Computed values

* monoclinic Y3ScRh (C2/m, monoclinic): r2SCAN meta-GGA states at the Fermi level per eV per atom of its element (Y 4d) 0.99, states at the Fermi level per eV per atom of its element (Sc 3d) 1.11, states at the Fermi level per eV per atom of its element (Rh 4d) 0.12
* orthorhombic Sr5Ge2Bi2 (Cmce, orthorhombic): r²SCAN+rVV10 states at the Fermi level per eV per atom of its element (Sr 4d) 0.075, states at the Fermi level per eV per atom of its element (Ge 4s) 0.001, states at the Fermi level per eV per atom of its element (Ge 4p) 0.18, states at the Fermi level per eV per atom of its element (Bi 6s) 0.001, states at the Fermi level per eV per atom of its element (Bi 6p) 0.28
* rhombohedral Y8AgGe3Te4 (R-3m, rhombohedral): r²SCAN+rVV10 states at the Fermi level per eV per atom of its element (Y 4d) 0.68, states at the Fermi level per eV per atom of its element (Ag 4d) 0.062, states at the Fermi level per eV per atom of its element (Ge 4s) 0.002, states at the Fermi level per eV per atom of its element (Ge 4p) 0.13, states at the Fermi level per eV per atom of its element (Te 5s) 0.005, states at the Fermi level per eV per atom of its element (Te 5p) 0.065
* hexagonal InGa3Sn3 (P63/m, hexagonal): r2SCAN meta-GGA states at the Fermi level per eV per atom of its element (In 5s) 0.14, states at the Fermi level per eV per atom of its element (In 5p) 0.28, states at the Fermi level per eV per atom of its element (Ga 4s) 0.11, states at the Fermi level per eV per atom of its element (Ga 4p) 0.29, states at the Fermi level per eV per atom of its element (Sn 5s) 0.075, states at the Fermi level per eV per atom of its element (Sn 5p) 0.47